## cubic tungsten (W) in Im-3m, relaxed (112)[-1-11] shear, constant hydrostatic P = 8 GPa, stress and strain measured from the pressurized state
r²SCAN results
shortest W-W distance (among the unstrained crystal's neighbours, at the highest stress): 2.64 Å
longest W-W distance (among the unstrained crystal's neighbours, at the highest stress): 3.43 Å